First-principles data

Q: What does ωB97M-V/SMD//B3LYP-D4 give for Si–O scission in Si(OH)F2-OH(aq) by HF + H3O⁺ (3 further explicit waters, etchant at 1 mol/L, its parts already together, associative path) (remark: this method missed its lab check)?
A: The ΔE_elec of the product complex vs. separated reactants is -54.5 kJ mol⁻¹.